First-principles data

- BC8 elemental silicon (110), 4.7 Å film, hydrogen-capped: GGA-PBEsol (remark: doubtful: it includes the strain energy of another functional's geometry) surface energy referenced to the bulk and molecular H2 0.124 J/m²
- Ge (germanium), (001) surface, 11.5 Å film, hydrogen-capped: GGA-PBE surface energy referenced to the bulk and molecular H2 0.609 J/m²